Calculated properties

Formula & Symmetry & Functional & Bulk modulus [GPa] \\
\hline
SbAsTa2O8 & P1 & PBEsol & 80 \\
GdCoNi4 & Cmmm & PET-OMat-S (machine-learned potential) & 140 \\
tetragonal AgAu & P4/mmm, tetragonal & PBE & 120 \\
triclinic CaAl₂Ga₂O₇ & P1̄, triclinic & MACE-MPA-0+D3(BJ) (machine-learned potential) & 105 \\